formula & space group & case & method & E_exf (HSE06, no dispersion) [meV Å⁻²] \\
\hline
YTe3 & Cmcm & scheme: MBD-FI, parts: layers & HSE06 without dispersion (on r2SCAN+rVV10's structures) & 1.2 \\